the polar Pca2₁ phase of HfO2 with 6.25 cat.% Y and F on 3.12% of anion sites (stress-free, one quasi-random Hf30Y2O62F2 cell) was studied in r2SCAN+rVV10 (remark: not checked against measurements), where its mean optical permittivity equals 4.63.